elemental rhodium (No. 225), decohesion at a (111) layer of interstitial helium atoms, 4.0 He atoms/nm² (1 per 4 primitive surface cells), charge-neutral supercell, cleaved between atomic layers 2.19 Å apart / r2SCAN+rVV10 on r2SCAN geometries (remark: not checked against measurements; r2SCAN probably overstates the clean faces' magnetism) / change in relaxed work of separation per He atom (bulk-to-surface segregation energy, negative if embrittling): -5.13 eV / change in relaxed work of separation ΔW_sep/W_sep,0 relative to the pure crystal: -61.7 % / relaxed W_sep (total for the two surfaces): 2.04 J/m^2